Computed values

## amorphous indium-zinc oxide (2:1 In:Zn), O atom (bonded to 4 In at 2.07 to 2.33 Å), defect-free, quenched sample 6
LAK on r2SCAN geometries results
remark: such values missed their lab check; a learned potential made the glass
¹⁷O quadrupolar coupling constant C_Q: -2.45 MHz

## amorphous indium-gallium oxide (2:1 In:Ga), O atom (bonded to 2 In and 1 Ga; 3.08 Å from the defect) at interstitial H (charge -1; as H on metal; nearest metals Ga at 1.7 Å, In at 2.2 Å, In at 2.8 Å, Ga at 2.9 Å and Ga at 3.1 Å)
HSE06 on r2SCAN geometries results
remark: such values missed their lab check; a learned potential made the glass; the structure isn't a minimum in HSE06; usually not the lowest form at this charge
¹⁷O quadrupolar coupling constant C_Q: 2.75 MHz

## amorphous gallium-zinc oxide (5:1 Ga:Zn), O atom (bonded to 3 Ga; 2.93 Å from the defect) at an O vacancy (charge +2; the missing O was bonded to 3 Ga; nearest metals Ga at 1.9 Å, Ga at 2.2 Å, Ga at 2.3 Å, Ga at 3.0 Å and Ga at 3.5 Å)
r2SCAN results
remark: such values missed their lab check; a learned potential made the glass
¹⁷O quadrupolar coupling constant C_Q: 5.05 MHz
electric-field-gradient (EFG) asymmetry η: 0.68

## amorphous In-Ga oxide (In:Ga = 1:5), O atom (bonded to 3 Ga at 1.87 to 2.27 Å), defect-free, quenched sample 7
r2SCAN with semicore states results
remark: such values missed their lab check; a learned potential made the glass
¹⁷O quadrupolar coupling constant C_Q: 5.82 MHz

## amorphous gallium-zinc oxide (1:2 Ga:Zn), O atom (bonded to 3 Ga; 3.53 Å from the defect) at interstitial H (charge +1; as a hydroxyl; nearest metals Ga at 2.4 Å, Zn at 2.5 Å, Zn at 2.5 Å, Zn at 2.7 Å and Zn at 2.7 Å)
r2SCAN results
remark: such values missed their lab check; a learned potential made the glass; includes a lasting rearrangement of the glass
¹⁷O quadrupolar coupling constant C_Q: 5.23 MHz
electric-field-gradient (EFG) asymmetry η: 0.47

## amorphous In-Ga-Zn oxide (In:Ga:Zn = 2:1:3), O atom (bonded to 1 In, 1 Ga and 1 Zn; 2.98 Å from the defect) (the higher in coupling of 2 such) at an O vacancy (charge 0; the missing O was bonded to 3 In and 1 Zn; nearest metals Zn at 1.9 Å, In at 1.9 Å, In at 2.1 Å, In at 2.3 Å and Ga at 3.3 Å)
LAK on r2SCAN geometries results
remark: such values missed their lab check; a learned potential made the glass
¹⁷O quadrupolar coupling constant C_Q: 4.65 MHz

## amorphous gallium-zinc oxide (1:1 Ga:Zn), O atom (bonded to 2 Ga and 1 Zn; 3.19 Å from the defect) at interstitial H (charge -1; as H on metal; nearest metals Zn at 1.6 Å, Ga at 2.1 Å, Ga at 2.4 Å, Zn at 3.0 Å and Zn at 3.1 Å)
LAK on r2SCAN geometries results
remark: such values missed their lab check; a learned potential made the glass; usually not the lowest form at this charge; the sign means little, as η is near 1
¹⁷O quadrupolar coupling constant C_Q: -3.94 MHz

## amorphous In-Zn oxide (In:Zn = 1:5), O atom (bonded to 3 In and 1 Zn; 3.20 Å from the defect) at an O vacancy (charge 0; the missing O was bonded to 1 In and 3 Zn; nearest metals Zn at 1.7 Å, Zn at 1.7 Å, Zn at 1.7 Å, In at 2.5 Å and In at 3.4 Å)
r2SCAN results
remark: such values missed their lab check; a learned potential made the glass
¹⁷O quadrupolar coupling constant C_Q: 3.02 MHz
electric-field-gradient (EFG) asymmetry η: 0.43

## amorphous In-Ga oxide (In:Ga = 1:2), O atom (of a hydroxyl; neighbours Ga at 1.92 Å (which has 4 O), In at 2.13 Å (6 O); H at 0.976 Å; 0.98 Å from the defect) at interstitial H (charge +1; as a hydroxyl; nearest metals Ga at 2.5 Å, In at 2.6 Å, Ga at 2.7 Å, Ga at 2.8 Å and In at 3.2 Å)
r2SCAN results
remark: such values missed their lab check; a learned potential made the glass
¹⁷O quadrupolar coupling constant C_Q: 6.89 MHz
electric-field-gradient (EFG) asymmetry η: 0.76

## amorphous InGaZnO_x (In/Ga/Zn molar ratio 2/3/1), O atom (bonded to 1 In, 1 Ga and 1 Zn; 3.98 Å from the defect) at interstitial H (charge +1; as a hydroxyl; nearest metals Zn at 2.3 Å, Ga at 2.6 Å, In at 2.6 Å, In at 2.7 Å and Ga at 2.9 Å)
HSE06 on r2SCAN geometries results
remark: such values missed their lab check; a learned potential made the glass
¹⁷O quadrupolar coupling constant C_Q: 6.39 MHz

## amorphous InGaZnO_x (In/Ga/Zn molar ratio 3/2/1), O atom (bonded to 1 In, 1 Ga and 2 Zn; to 1 In, 1 Ga and 1 Zn without the defect; 3.03 Å from the defect) at interstitial H (charge +1; as a hydroxyl; nearest metals Zn at 2.3 Å, Ga at 2.4 Å, In at 2.6 Å, Ga at 3.0 Å and In at 3.0 Å)
LAK on r2SCAN geometries results
remark: such values missed their lab check; a learned potential made the glass; the sign means little, as η is near 1
¹⁷O quadrupolar coupling constant C_Q: -2.39 MHz

## amorphous InGaZnO_x (In/Ga/Zn molar ratio 1/3/6), O atom (bonded to 1 In, 1 Ga and 2 Zn; 2.84 Å from the defect) at interstitial H (charge -1; as H on metal; nearest metals Zn at 1.7 Å, Zn at 1.7 Å, Ga at 2.9 Å, Zn at 3.1 Å and Ga at 3.4 Å)
HSE06 on r2SCAN geometries results
remark: such values missed their lab check; a learned potential made the glass; usually not the lowest form at this charge
¹⁷O quadrupolar coupling constant C_Q: -2.76 MHz

## amorphous indium-zinc oxide (1:2 In:Zn), O atom (of a hydroxyl; neighbours Zn at 1.99 Å (which has 3 O), In at 2.17 Å (6 O), In at 2.30 Å (6 O); H at 1.025 Å; 1.03 Å from the defect) at interstitial H (charge -1; as a hydroxyl; nearest metals Zn at 2.3 Å, Zn at 2.5 Å, In at 2.6 Å, In at 2.6 Å and In at 2.8 Å)
HSE06 on r2SCAN geometries results
remark: such values missed their lab check; a learned potential made the glass; it may ionize in a larger cell; metals trap two of the electrons, and in HSE06 such forms are almost never as stable as charge +1; includes a lasting rearrangement of the glass
¹⁷O quadrupolar coupling constant C_Q: -2.90 MHz
electric-field-gradient (EFG) asymmetry η: 0.31

## am-InGaZnO4, O atom (bonded to 1 In, 1 Ga and 2 Zn; to 1 In, 1 Ga and 1 Zn without the defect; 2.89 Å from the defect) at an O vacancy with one H 2.1 Å away (charge -1; as H on metal; the missing O was bonded to 1 Ga and 2 Zn; the metals nearest to the vacant site are Zn at 1.4 Å, Ga at 1.6 Å, Zn at 2.8 Å, Zn at 3.4 Å and Zn at 3.6 Å)
r2SCAN results
remark: such values missed their lab check; a learned potential made the glass; metals trap two of the electrons, and in HSE06 such forms are almost never as stable as charge +1
¹⁷O quadrupolar coupling constant C_Q: 3.96 MHz
electric-field-gradient (EFG) asymmetry η: 0.89

## amorphous InGaZnO_x (In/Ga/Zn molar ratio 1/2/1), O atom (bonded to 1 In, 1 Ga and 1 Zn at 1.81 to 2.48 Å), defect-free, quenched sample 6
LAK on r2SCAN geometries results
remark: such values missed their lab check; a learned potential made the glass
¹⁷O quadrupolar coupling constant C_Q: -4.15 MHz

## amorphous gallium-zinc oxide (2:1 Ga:Zn), O atom (bonded to 2 Ga and 1 Zn; 3.60 Å from the defect) at interstitial H (charge +1; as a hydroxyl; nearest metals Ga at 2.5 Å, Zn at 2.6 Å, Ga at 3.2 Å, Zn at 3.3 Å and Ga at 3.3 Å)
r2SCAN results
remark: such values missed their lab check; a learned potential made the glass; includes a lasting rearrangement of the glass
¹⁷O quadrupolar coupling constant C_Q: 5.53 MHz
electric-field-gradient (EFG) asymmetry η: 0.12